* cubic Rb2KScH6 in Fm-3m: GGA-PBE ΔEf -0.28 eV atom⁻¹
* orthorhombic CaCdZn2O4 in Amm2: GGA-PBEsol ΔEf -1.68 eV atom⁻¹
* tetragonal Ga4Bi3Sb in I4mm: DFT-LDA ΔEf 0.07 eV atom⁻¹
* rhombohedral Mn2ZrSnO6 in R3: GGA-PBE (remark: not the ground state) ΔEf -2.04 eV atom⁻¹
* monoclinic ordered ZnGe0.5Si0.5N2 in P2_1: GGA-PBE (remark: doubtful: it includes the strain energy of another functional's geometry) ΔEf -0.49 eV atom⁻¹
* monoclinic InGaAl4N6 in Cm: GGA-PBEsol ΔEf -1.07 eV atom⁻¹
* Mo3WGe4Si4 in I4mm: PET-OMat-S (machine-learned potential) ΔEf -0.23 eV atom⁻¹
* monoclinic ordered TiCl1.5IBr0.5 in Pm: PBE+D3(BJ) ΔEf -1.47 eV atom⁻¹
* CsNaPdI2Br4 in I-4m2: GGA-PBEsol ΔEf -1.00 eV atom⁻¹
* monoclinic Fe2Co5 in C2/m: GGA-PBEsol ΔEf 0.04 eV atom⁻¹
* trigonal Sr2H3I in P-3m1: PET-OMat-S+D3(BJ) (machine-learned potential) ΔEf -1.03 eV atom⁻¹
* In4AlP2As3 in Cm: PET-OMAD-S (machine-learned potential) ΔEf -0.25 eV atom⁻¹